Computed values

single iridium atom on the (0001) face of magnesium by r2SCAN+rVV10 → minimum adatom–Mg distance at the TS of the lowest-barrier hop 2.38 Å, transition-state height above the clean surface's topmost atom, for the lowest-barrier hop 1.21 Å, Hirshfeld spin moment (absolute value) of the diffusing adatom at the top of the lowest hopping barrier 0.00 μB